DFT results

With vdW-DF-cx, we obtain for MgCd3 (Pm-3m) an average DOS within approximately ±0.2 eV of the Fermi level of 0.357 states/eV per atom and a mean magnitude of the group velocity on the Fermi surface of 12.66 10⁵ m/s.

Calculations on GaHfZn (Imma) with SG4 yield a formation energy per atom of -0.42 eV/atom.

Calculations on delafossite copper gallium oxide (-0.5% (10-10) biaxial strain) with PET-OMat-S+D3(BJ) (machine-learned potential) yield a lowest zone-center optical phonon frequency (negative if imaginary) of 123.0 cm⁻¹.

With rev-vdW-DF2, we obtain for PdScSn (F-43m) (remark: without LO-TO splitting) a highest Γ-point phonon frequency of 207 cm⁻¹.

Calculations on AlGa2N3 (Imm2) with TM yield an average volume per atom of 11.1 Å^3/atom.

With MACE-MPA-0 (machine-learned potential), we obtain for LaGeNO2 (Imma) (remark: without LO-TO splitting) a highest Γ-point phonon frequency of 708 cm⁻¹.

Calculations on Al2AsInSb2 (P3m1) (in the unit cell of InGa2AsSb2) with GW (G0W0 from r²SCAN) yield a theoretical band gap of 0.65 eV.

With DFT (PBEsol), we obtain for Co2Fe3 (C2/m) (+2.4% biaxial strain in the (001) plane) a magnetic moment per atom of 2.25 μB/atom.

Calculations on Al5As3Se3 (Pmm2) with HSE12s+SOC (remark: doubtful) yield a conduction-band effective mass of 0.33 m₀.

With mBEEF, we obtain for Ba2MgIn3 (Cm) (-1.5% biaxial strain in the (001) plane) an average DOS within approximately ±0.2 eV of the Fermi level of 0.481 states/eV per atom.

With DFT (PBEsol), we obtain for CsGeP (P3m1) (remark: doubtful: the gap is so narrow that the bands may be inverted) a directionally averaged hole effective mass (harmonic mean) of 0.263 m₀.

With HSE06 hybrid DFT, we obtain for C2ScTe2Y3 (P3m1) a theoretical band gap of 0.00 eV.

Calculations on SrCu2Ge (R-3m) with MACE-MPA-0 (machine-learned potential) yield a formation energy per atom of -0.28 eV/atom.

With r²SCAN+D4+SOC, we obtain for Ag4La (I4/mmm) a theoretical band gap of 0.00 eV.

Calculations on AlB6N4P3 (R3m) with vdW-DF-cx yield an average DOS within approximately ±0.4 eV of the Fermi level of 0.037 states/eV per atom.

Calculations on ordered NbAs0.25P0.75 (C2) (+0.75% (001) biaxial strain) with HSE12s yield an average DOS within approximately ±0.2 eV of the Fermi level of 0.087 states/eV per atom, a strain energy of 2.595 meV/atom and a mean in-plane stress (negative in compression) of 3.392 GPa.